DFT results

Y3Ni2B6 in Immm, spin-orbit: if heavy by isotropic Eliashberg theory in r2SCAN => isotropic Eliashberg T_c (r2SCAN, SOC-corrected where applicable) 0.7 K
LiMg6B2 in P3m1, spin-orbit: if heavy by isotropic Eliashberg theory in r2SCAN => isotropic Eliashberg T_c (r2SCAN, SOC-corrected where applicable) 0.0 K
ScZrMoTc3 in R3m, spin-orbit: if heavy by isotropic Eliashberg theory in r2SCAN => isotropic Eliashberg T_c (r2SCAN, SOC-corrected where applicable) 8.3 K
CoBeB3 in Pmn21, spin-orbit: if heavy by isotropic Eliashberg theory in r2SCAN => isotropic Eliashberg T_c (r2SCAN, SOC-corrected where applicable) 28.7 K